Calculated properties

orthorhombic PbO(100)/SiO2(100) (I-42d); r²SCAN+rVV10 with HSE06 band edges; valence offset (film less substrate): 4.55 eV; conduction offset (film less substrate): -0.374 eV
orthorhombic CaTiO3(001)/cubic SiGe(110) junction; r²SCAN+rVV10; work of separation: 1.79 J/m²; shortest distance across: 1.72 Å; interface dipole: -1.69 eV
cubic SrF2(111)/rhombohedral InSe(0001); r²SCAN+rVV10 with HSE06 band edges; valence offset (film less substrate): -3.88 eV; conduction offset (film less substrate): 4.06 eV
Ni2CoThY3CsC9 (Pmn21); DFT-r2SCAN; formation energy: -0.30 eV per atom
orthorhombic Sb2S3(100)/orthorhombic KNbO3(010); r²SCAN+rVV10 with HSE06 band edges; valence offset (film less substrate): 1.68 eV; conduction offset (film less substrate): 0.171 eV
Im-3m Ta(111) on P-6m2 InSe(0001); r²SCAN+rVV10; shortest distance across: 2.55 Å; interface dipole: -1.31 eV
Lu2HfTi3Ga3N3 (Cm); DFT-r2SCAN; net magnetic moment: 0.00 μB per atom
rock-salt KI(100)/hexagonal K3As(0001); r²SCAN+rVV10 with HSE06 band edges; valence offset (film less substrate): -3.03 eV; conduction offset (film less substrate): 0.947 eV
cubic SrS(100)/rhombohedral RbYS2(10-14); r²SCAN+rVV10 with HSE06 band edges; valence offset (film less substrate): -0.158 eV; conduction offset (film less substrate): 0.0378 eV
orthorhombic Ru5Si3(010)/orthorhombic InS(100) junction; r²SCAN+rVV10; shortest distance across: 2.25 Å; interface dipole: -0.903 eV
P-3m1 MgCl2(0001) on 4H SiC(0001)A; r²SCAN+rVV10; shortest distance across: 3.18 Å
cubic ZnS(110)/monoclinic La2Si2O7(011); r²SCAN+rVV10 with HSE06 band edges; valence offset (film less substrate): 1.20 eV; conduction offset (film less substrate): -2.35 eV